{"formula": "triclinic ordered MoS0.5Se1.5", "sg": "P1, No. 1", "xc": "r²SCAN+rVV10", "density [g/cm³]": 6.117, "average nearest-neighbor distance ⟨dNN⟩ [Å]": 2.481, "a [Å]": 6.523, "lattice parameter b [Å]": 6.729, "cell length c [Å]": 7.285}
{"formula": "Co5RuAl6", "sg": "Cmmm", "xc": "r2SCAN", "density [g/cm³]": 6.635, "average nearest-neighbor distance ⟨dNN⟩ [Å]": 2.447, "a [Å]": 4.033, "lattice parameter b [Å]": 12.11, "cell length c [Å]": 5.714, "mean distance between the cobalt site and the 8 closest atoms [Å]": 2.469}